BaIrGa2 (P63/mmc); LAK; computed band gap: 0.0 eV
rock-salt mercury selenide; r2SCAN; computed band gap: 0.0 eV [measured: HgSe (F-43m): band gap 0.0 eV (zero-gap material)]
GaFeRbF6 (P312, trigonal); mTASK; net magnetization: 0.4 Bohr magnetons per atom
Y4Zn2Al (R-3m); HSE06; near-Fermi-level density of states (DOS, window half-width ≈ 0.2 eV): 0.786 states/eV per atom; Hill-averaged shear modulus G_H: 25.68 GPa; isotropic Young's modulus in the Voigt–Reuss–Hill (VRH) scheme: 65.49 GPa; single-crystal elastic constant C11: 86.65 GPa; single-crystal elastic constant C12: 44.43 GPa; single-crystal elastic constant C13: 21.09 GPa
Al2ZnTa (I-4m2, tetragonal); WC; atomic volume: 15 Å³/atom
Sn2GaFe5 (I4/mmm, tetragonal); PBEsol; net magnetization: 0.9 Bohr magnetons per atom
C2N2Te3 (Pnma, orthorhombic); r2SCAN; electron effective mass m*: 0.63 m₀
Ti3VMoN5 (R3m); r2SCAN; ΔE_f: -1.5 eV atom⁻¹
Ta2HfN (P4/nmm, tetragonal); PBEsol (remark: without LO-TO splitting); highest-frequency Γ mode without LO–TO splitting: 578 1/cm
Mn21B6As2 (Fm-3m, cubic); PBE; maximum local spin moment: 2.400 Bohr magnetons
MnPdAuFe (I-4m2, tetragonal); PBEsol; net magnetization: 0.2 Bohr magnetons per atom
CuLiRbP (P21/m, monoclinic); TASK; electron effective mass m*: 0.38 m₀